rev-vdW-DF2 predicts that Mg substituting for one Mo atom at a depth of 4.6 Å in Si-terminated hexagonal MoSi2(10-11) has a Mg height above the topmost atoms of the clean surface of -4.50 angstrom, a displacement Δr of Mg from its nominal lattice site of 0.06 angstrom, a nearest-neighbor Mg–Si distance of 2.60 angstrom, a nearest-neighbor Mg–Mo distance of 3.12 angstrom, a Bader charge of the magnesium atom of 1.54 e and a largest shift in a host atom's position of 0.14 angstrom.